{"formula": "an isolated pair of neutral P and Ge atoms", "case": "lowest electronic state found", "xc": "scalar-relativistic r2SCAN", "energy of the next electron configuration found above the lowest (2 Å apart) [eV]": 0.08}